Simulation summary

Task: estimate the WC result for a (110)-oriented slab of TiAl intermetallic (film thickness ~10 Å, {100}-oriented with respect to the parent cubic axes).
Answer: DOS within ~0.2 eV of EF 0.909 states/eV per atom

Q: What does WC give for a (110)-oriented surface of CrCo2Al intermetallic (space group Fm-3m) (film 8.0 angstroms in thickness) (remark: doubtful)?
A: The DOS within ~0.2 eV of EF is 1.143 states/eV per atom, the spin polarisation near the Fermi level is 53.06 % and the maximum atom-resolved spin moment is 2.271 μB.

Q: What does PBE give for Hf3Zr (space group P-6m2)?
A: The DOS within ~0.2 eV of EF is 0.838 states/eV per atom, the mean Fermi velocity ⟨vF⟩ is 3.367 10⁵ m/s, the G_VRH is 52.10 GPa, the E_VRH is 134.2 GPa, the elastic stiffness constant C11 is 175.8 GPa and the elastic stiffness constant C12 is 68.83 GPa.

Task: estimate the PBEsol result for NbRu2Al intermetallic (space group P4/mmm).
Answer: DOS within ~0.2 eV of EF 0.310 states/eV per atom and mean Fermi velocity ⟨vF⟩ 4.424 10⁵ m/s

Task: estimate the r2SCAN result for a (110)-oriented surface of manganese silicide Mn3Si (space group Fm-3m) (film 8.0 angstroms in thickness).
Answer: DOS within ~0.2 eV of EF 0.851 states/eV per atom, spin polarisation near the Fermi level -7.18 % and maximum atom-resolved spin moment 3.216 μB

Task: estimate the PBE result for the indium aluminum antimonide InAlSb2 (space group Cm).
Answer: DOS within ~0.2 eV of EF 0.439 states/eV per atom

Task: estimate the PBE result for the (11-20) surface of Nb3CN2 (space group P-6m2) (9.0 Å film).
Answer: DOS within ~0.2 eV of EF 0.519 states/eV per atom

Q: What does PBE+D3(BJ) give for the fcc Cu (110) surface (film 13.9 angstroms in thickness)?
A: The DOS within ~0.2 eV of EF is 0.290 states/eV per atom.

Q: What does LDA give for a (001) film of TiRuGe (about 12 Å thick (on the ordered crystal's own axes), with W for the outermost Ti)?
A: The DOS within ~0.2 eV of EF is 0.812 states/eV per atom.

Task: estimate the r2SCAN+rVV10 result for a (100)-oriented surface of palladium nickel gallium arsenide PdNiGaAs (space group Pmn21) (film 5.2 angstroms in thickness).
Answer: DOS within ~0.2 eV of EF 0.574 states/eV per atom

Q: What does PBEsol give for the NbTiGe2Si2 (100) surface (space group C2) (film 4.3 angstroms in thickness) (remark: doubtful: the k-mesh, or the interpolation on it, may be too coarse)?
A: The DOS within ~0.2 eV of EF is 0.517 states/eV per atom.

Q: What does PBE give for a (010)-oriented surface of titanium platinum silicide TiPtSi2 (space group Pmc21) (film 18.7 angstroms in thickness)?
A: The DOS within ~0.2 eV of EF is 0.554 states/eV per atom.

Task: estimate the PBEsol result for a (11-20)-oriented surface of copper indium oxide CuInO2 (space group R3m) (film 5.1 angstroms in thickness).
Answer: DOS within ~0.2 eV of EF 0.472 states/eV per atom

Q: What does LDA give for a two-dimensional structure of iron selenide FeSe (space group P4/nmm) (2 monolayers) (remark: doubtful)?
A: The DOS within ~0.2 eV of EF is 0.731 states/eV per atom.

Task: estimate the PBEsol result for a (11-20)-oriented surface of LiIr intermetallic (space group P-6m2) (film 5.3 angstroms in thickness).
Answer: DOS within ~0.2 eV of EF 0.762 states/eV per atom

Task: estimate the PBE result for the (110) surface of TiNbC2 (space group P4/mmm) (8.8 Å film).
Answer: DOS within ~0.2 eV of EF 0.232 states/eV per atom

Q: What does vdW-DF-cx give for a (010)-oriented surface of titanium palladium silicide TiPdSi2 (space group P21/m) (film 3.5 angstroms in thickness)?
A: The DOS within ~0.2 eV of EF is 0.748 states/eV per atom.

Task: estimate the PBE result for the body-centered cubic Nb (110) surface (film 11.7 angstroms in thickness).
Answer: DOS within ~0.2 eV of EF 1.428 states/eV per atom

Q: What does PBE give for the (001) surface of Ni3Al4 (space group C2/m) (4.6 Å film) (remark: doubtful)?
A: The DOS within ~0.2 eV of EF is 0.595 states/eV per atom.

Q: What does PBE+D3(BJ) give for a sheet of Ni2STe (space group R3m) (4 layers)?
A: The DOS within ~0.2 eV of EF is 0.585 states/eV per atom.

Q: What does r2SCAN give for the B20 NiSi (001) surface (film 4.5 angstroms in thickness)?
A: The DOS within ~0.2 eV of EF is 0.383 states/eV per atom.

Task: estimate the LDA result for TaSnS4 (space group P2/m).
Answer: DOS within ~0.2 eV of EF 0.401 states/eV per atom

Q: What does PBEsol give for a (010)-oriented surface of chromium palladium cobalt oxide CrPd3Co2O6 (space group C2/m) (film 8.5 angstroms in thickness)?
A: The DOS within ~0.2 eV of EF is 0.628 states/eV per atom, the spin polarisation near the Fermi level is 4.29 % and the maximum atom-resolved spin moment is 2.000 μB.

Task: estimate the PBEsol result for the (11-20) surface of RuCuAl4 (space group R-3m) (4.1 Å film).
Answer: DOS within ~0.2 eV of EF 0.741 states/eV per atom